Simulation summary

compound & symmetry & theory & result \\
\hline
K3Cu2MgF9 & Pmmm, orthorhombic & r2SCAN+U & mean net atomic charge of K from Bader analysis 0.89 e; mean net atomic charge of Cu from Bader analysis 1.46 e; mean net atomic charge of Mg from Bader analysis 1.79 e; mean net atomic charge of F from Bader analysis -0.82 e \\
FeIrBr6 & P-31c, trigonal & r2SCAN+U+rVV10 & mean net atomic charge of Fe from Bader analysis 1.45 e; mean net atomic charge of Ir from Bader analysis 0.70 e; mean net atomic charge of Br from Bader analysis -0.36 e \\
η-W6Ni6C & - & r2SCAN & mean net atomic charge of W from Bader analysis 0.66 e; mean net atomic charge of Ni from Bader analysis -0.37 e; mean net atomic charge of C from Bader analysis -1.74 e \\
Zr3CoIr2Ga2Al & Amm2 & r2SCAN & mean net atomic charge of Zr from Bader analysis 1.64 e; mean net atomic charge of Co from Bader analysis -1.49 e; mean net atomic charge of Ir from Bader analysis -2.26 e; mean net atomic charge of Ga from Bader analysis -0.17 e; mean net atomic charge of Al from Bader analysis 1.41 e \\